Computed values

hydroxylated monoclinic HfO2(001), with 7.6 bridging OH per nm², after adding 7.6 HF per nm², one impact of a neutral 50 eV Ar atom, incident along the normal, aimed at a point 0.1 Å from the highest Hf atom, on a line that passes 0.70 Å from F at the top and 1.99 Å from H at the top, slab at 0 K; PBEsol on r²SCAN geometries (remark: not checked against measurements; a longer run might end differently; an atom too slow to escape was removed all the same; one trajectory, not a mean); lasting energy change (of the relaxed slab and whatever left it, at rest, over the untouched slab and the free projectile) 4.41 eV